Simulation summary

reaction Ir(EtCp)(cod)* → Ir(cyclo[CCH2CH2CHCHCH2CH2CH])(EtCp)* + H* on Ir(111) precovered with 7.4 O per nm², 1.61 nm² cell, cod: 1,5-cyclooctadiene; optB88-vdW//rev-vdW-DF2 (remark: the same calculation in rev-vdW-DF2 missed its lab check on clean surfaces' barriers; it binds differently on the clean surface); coverage-induced shift of the transition-state energy from its clean-surface value, both relative to the gas phase: 0.46 eV
*SiH4 → *SiH3 + *H on Mo(110) predosed with bromine to 6.2 atoms nm⁻², in-plane cell area 1.12 nm²; r²SCAN+rVV10//rev-vdW-DF2 (remark: the same calculation in rev-vdW-DF2 missed its lab check on clean surfaces' barriers; the clean surface's value is doubtful); coverage-induced shift of the transition-state energy from its clean-surface value, both relative to the gas phase: 1.33 eV
reaction Ru(C2H5)Cp(CO)2* + O* → Ru(CH3CH)Cp(CO)2* + OH* on Ru(0001) precovered with 5.0 O per nm², in-plane cell area 1.59 nm²; RPBE//rev-vdW-DF2 (remark: the clean surface's cell may differ in width); coverage-induced shift of the transition-state energy from its clean-surface value, both relative to the gas phase: 1.08 eV
HCOOH(a) → HCO(a) + OH(a) on Rh(111) precovered with 6.0 × 10¹⁴ CO/cm², in-plane cell area 1.01 nm²; optB88-vdW//rev-vdW-DF2 (remark: the same calculation in rev-vdW-DF2 missed its lab check on clean surfaces' barriers; the barrier may be too high, as the path starts above the reactants' lowest state; the clean surface's value is doubtful); coverage-induced shift of the transition-state energy from its clean-surface value, both relative to the gas phase: -0.06 eV
the reaction Mo(N(CH3)2)4* → Mo(CH3NCH2)(N(CH3)2)3* + H* on Si-terminated tetragonal MoSi2(112) precovered with 15.7 Si per nm², 1.65 nm² cell; RPBE//rev-vdW-DF2 (remark: the barrier may be too high, as the path starts above the reactants' lowest state; the layer rearranges into a lower form than its reference; the search may have missed a lower arrangement of the layer; the layer is metastable; the clean surface's value is doubtful; it binds differently on the clean surface); coverage-induced shift of the transition-state energy from its clean-surface value, both relative to the gas phase: -0.62 eV